Calculated properties

We ran r²SCAN on Ti3Au2Ga [No. 123] and found that its interband part of Im ε(ω) at a photon energy of 0.5 eV is 52, its interband part of Im ε(ω) at a photon energy of 0.75 eV is 41, its interband part of Im ε(ω) at a photon energy of 1 eV is 27, its interband part of Im ε(ω) at a photon energy of 1.25 eV is 23, its interband part of Im ε(ω) at a photon energy of 1.5 eV is 20 and its interband part of Im ε(ω) at a photon energy of 2 eV is 16.

When Ba3NI3 [No. 12] is calculated with HSE06, the calculated direct band gap is 2.86 eV, the calculated fundamental gap including spin–orbit effects is 2.73 eV and the calculated minimum vertical band gap in the presence of SOC is 2.83 eV.